DFT results

DFT-HSE06 predicts that the Si–Zn complex (Si(Ga)–Zn(Ga)) in InGaZnO4 (space group P2/m) (Ga and Zn ordered in rows, charge +1, spin 1/2, about C1 symmetry, nucleus: Zn with 4 O at 1.94 to 1.99 Å, 2.5 Å from the atom with the most spin) (remark: the isotropic part lacks core polarization) has an isotropic ⁶⁷Zn hyperfine coupling a of -20.1 MHz and an axial ⁶⁷Zn hyperfine coupling b (A∥ = a + 2b) of 2.38 MHz.
DFT-HSE06 predicts that a Co atom occupying a Zn lattice site in ZnO (charge 0, spin 3/2, about C3v symmetry, nucleus: Zn with 4 O at 1.97 to 1.98 Å, 3.21 Å from the atom with the most spin, mean of 3 alike) (remark: the isotropic part lacks core polarization) has an isotropic ⁶⁷Zn hyperfine coupling a of 0.36 MHz and an axial ⁶⁷Zn hyperfine coupling b (A∥ = a + 2b) of 0.15 MHz.
DFT-HSE06 gives the Zn–vacancy complex (Zn(Si)–V(Si)) in Si (charge -1, spin 1/2, about Cs symmetry, nucleus: Zn with 6 Si at 2.72 to 2.78 Å, part of the defect, 2.78 Å from the atom with the most spin) (remark: the isotropic part lacks core polarization) an isotropic ⁶⁷Zn hyperfine coupling a of -45.6 MHz and an axial ⁶⁷Zn hyperfine coupling b (A∥ = a + 2b) of 1.76 MHz.
PBEsol on HSE06 geometries predicts that a Zn atom occupying an In lattice site in bixbyite In2O3 (space group Ia-3) (charge 0, spin 1/2, on the In site with 6 O at a mean 2.19 Å, about C2 symmetry, nucleus: Zn with 6 O at 2.10 to 2.20 Å, part of the defect, 2.1 Å from the atom with the most spin) (remark: a lower, rearranged state exists; the isotropic part lacks core polarization) has an isotropic ⁶⁷Zn hyperfine coupling a of -29.8 MHz and an axial ⁶⁷Zn hyperfine coupling b (A∥ = a + 2b) of -6.79 MHz.